Simulation summary

PBEsol predicts that the (100) surface of monoclinic V2O3 (vanadium sesquioxide) (C2/m) (5.0 Å thin film) has a work function of 5.00 eV. Experimentally, V2O3 (R-3c) has a work function of 4.9 eV (photoemission spectroscopy).

PBEsol gives monoclinic Pd5Ni7(100) surface (C2/m) (5.8 Å thin film) a work function of 5.04 eV.

HSEsol gives hexagonal Fe2Co(11-20) surface (P-6m2) (4.9 Å thin film) (remark: doubtful) a work function of 4.18 eV.

HSE06 gives a (11-20)-oriented film of PtPd2Te6 (approximately 10 Å in thickness, {10-10}-oriented with respect to the parent hexagonal axes) (remark: doubtful: this k-mesh is coarse for a metal) a work function of 5.02 eV.

LDA gives the (11-20) surface of Cu7Al (R-3m) (5.2 Å film) a work function of 4.58 eV.

PBEsol gives the (010) surface of BaAgF6 (C2/m) (3.8 Å film) a work function of 7.52 eV.

PBEsol gives monoclinic Hf2Mo3Ge4(010) surface (P21/c) (10.2 Å thin film) a work function of 3.93 eV.

r²SCAN+SOC gives the (001) surface of Nb6Mo5Ge (Immm) (20.3 Å film) a work function of 4.76 eV.

HSE06 gives tetragonal Sc5Sb4S(100) surface (I4/mmm) (8.1 Å thin film) a work function of 3.86 eV.

HSE06 gives tetragonal Hf2MnRh(110) surface (P4/mmm) (11.2 Å thin film) (remark: doubtful) a work function of 4.09 eV.

LDA gives the (010) surface of MgZrNi2 (Amm2) (6.7 Å film) a work function of 3.92 eV.

HSE06 predicts that tetragonal IrCo(001) surface (I41/amd) (3.7 Å thin film) (remark: doubtful) has a work function of 4.86 eV.

PBEsol gives monoclinic ordered Cd0.8Hg0.2O(100) surface (C2/m) (9.6 Å thin film) a work function of 5.06 eV.

r2SCAN predicts that the (100) surface of YRhAu2 (I4/mmm) (6.0 Å film) has a work function of 4.23 eV.

r²SCAN+SOC predicts that the (100) surface of HfZrNb2Sn2 (I4mm) (6.0 Å film) has a work function of 4.22 eV.

LDA predicts that tetragonal Hf3Si(100) surface (I4/mmm) (6.2 Å thin film) has a work function of 3.65 eV.